Simulation summary

crystal & case & method & remark & result \\
\hline
hydroxylated monoclinic HfO$_{2}$(001) surface (7.6 bridging OH/nm²) & surface Hf atom (bonded to 6 O, and to F of the adsorbate; 1.1 Å below the adsorbate-free surface's top heavy atom) beside reacted ClF3 (split into ClF2 (on Hf and O) and F (on Hf)), adsorbed at an areal density of 0.95/nm² & HSE06 ΔSCF on r2SCAN+rVV10 geometries & its lab check passed, but had no case like this; other products may be lower; less sure for a transition metal in a compound & core-level Hf 4f7/2 binding-energy shift (relative to the substrate's own line) 0.71 eV \\
Ge(100)-(2×1) with one OH and one H coadsorbed on each dimer in a non-alternating arrangement along the row & Hf atom (in C11H24HfN3; bonded to 3 N and 5 C, and to O of the surface) of reacted HfCp(NMe2)3 (turned into C11H24HfN3 (with H from the slab, on O)), adsorbed at an areal density of 0.78/nm² & r2SCAN ΔSCF on r2SCAN+rVV10 geometries & not checked against measurements; other products may be lower; less sure for a transition metal in a compound & core-level Hf 4f7/2 binding-energy shift (relative to Hf bonded to 3 N and 5 C in gaseous HfCp(NMe2)3) -0.27 eV; initial-state part of the Hf 4f7/2 shift (relative to Hf bonded to 3 N and 5 C in gaseous HfCp(NMe2)3) 0.88 eV; final-state (screening) part of the Hf 4f7/2 shift (relative to Hf bonded to 3 N and 5 C in gaseous HfCp(NMe2)3) -1.15 eV \\
β-Si$_{3}$N$_{4}$(0001):F,NH (6.0 and 6.0 nm⁻²) & Hf atom (bonded to 4 O, and to F of the surface) of intact adsorbed Hf(OMe)4, adsorbed at an areal density of 0.67/nm² & HSE06 ΔSCF on r2SCAN+rVV10 geometries & not checked against measurements; at best metastable, as a reacted form is lower; less sure for a transition metal in a compound & core-level Hf 4f7/2 binding-energy shift (relative to Hf bonded to 4 O in gaseous Hf(OMe)4) -0.14 eV \\
(0001) surface of ruthenium with every fcc hollow occupied by one hydrogen atom & Hf atom (in a molecule with no bond to the surface; bonded to 4 O) of intact adsorbed Hf(OMe)4, adsorbed at an areal density of 0.99/nm² & PBEsol ΔSCF on r2SCAN+rVV10 geometries & not checked against measurements; the hole is probably overscreened in this small cell; less sure for a transition metal in a compound & core-level Hf 4f7/2 binding-energy shift (relative to Hf bonded to 4 O in gaseous Hf(OMe)4, after adding the adsorbate-free surface's work function) -0.39 eV \\
distorted cubic TaN(100) without adsorbates & Hf atom (bonded to 4 I, and to N of the surface) of intact adsorbed HfI4, adsorbed at an areal density of 0.65/nm² & r2SCAN ΔSCF on r2SCAN+rVV10 geometries & not checked against measurements; the thin slab distorts; the surface is metastable, as it has a lower form; the slab is probably too thin, so it may be 0.4 eV off; less sure for a transition metal in a compound & core-level Hf 4f7/2 binding-energy shift (relative to Hf bonded to 4 I in gaseous HfI4, after adding the adsorbate-free surface's work function) -4.59 eV; initial-state part of the Hf 4f7/2 shift (relative to Hf bonded to 4 I in gaseous HfI4, after adding the adsorbate-free surface's work function) -2.01 eV; final-state (screening) part of the Hf 4f7/2 shift (relative to Hf bonded to 4 I in gaseous HfI4, after adding the adsorbate-free surface's work function) -2.58 eV \\